DD-PBE0 on HSE06 geometries run on zinc-blende gallium(III) arsenide, Ga monovacancy (V_Ga), charge 0, spin 3/2, about C3v symmetry, nucleus: Ga with 4 As at 2.45 to 2.47 Å, 2.46 Å from the atom with the most spin, mean of 3 alike (remark: the isotropic part lacks core polarization) finished: isotropic hf interaction constant a of ⁶⁹Ga = -10.3 MHz, ⁶⁹Ga anisotropic hyperfine parameter b (A∥ = a + 2b) = 2.10 MHz
DD-PBE0 on HSE06 geometries run on β-Ga2O3 (C2/m), Ni on Ga's site, charge -1, spin 1, on the Ga site with 6 O at a mean 2.00 Å, about Cs symmetry, nucleus: Ga with 6 O at 1.95 to 2.09 Å, 3.06 Å from the atom with the most spin, mean of 2 alike (remark: the isotropic part lacks core polarization) finished: isotropic hf interaction constant a of ⁶⁹Ga = -5.92 MHz, ⁶⁹Ga anisotropic hyperfine parameter b (A∥ = a + 2b) = 0.52 MHz
DD-PBE0 on HSE06 geometries run on wurtzite gallium(III) nitride, complex formed by N-site As and a Ga monovacancy (As_N–V_Ga), charge -2, spin 1/2, about Cs symmetry, nucleus: Ga with 4 N at 1.87 to 2.00 Å, 3.93 Å from the atom with the most spin, mean of 2 alike (remark: the isotropic part lacks core polarization) finished: isotropic hf interaction constant a of ⁶⁹Ga = -15.6 MHz, ⁶⁹Ga anisotropic hyperfine parameter b (A∥ = a + 2b) = 1.19 MHz
HSE06 run on IGZO (P2/m, no. 10), Zn-site Li (Li_Zn), Ga and Zn ordered in rows, charge 0, spin 1/2, about C1 symmetry, nucleus: Ga with 4 O at 1.84 to 1.87 Å, 2.66 Å from the atom with the most spin (remark: the isotropic part lacks core polarization) finished: isotropic hf interaction constant a of ⁶⁹Ga = -32.0 MHz, ⁶⁹Ga anisotropic hyperfine parameter b (A∥ = a + 2b) = -0.33 MHz